DFT results

Within PBE+U, Eu₃Ge₂Si₃ (P6̄2c, #190) is found to have a lattice constant a of 7.221 Å and a lattice constant c of 8.924 Å.